{"compound": "ScPt₆Zn", "space_group": "P4/mmm", "method": "SevenNet-l3i5 (machine-learned potential)", "bulk modulus [GPa]": 203}